Calculated properties

orthorhombic KNaS (Pnma, no. 62), keeping the KCuS lattice; HSE; calculated Eg 2.74 eV
ScTeBr (C2/m); LDA; average volume per atom 32.2 A^3/atom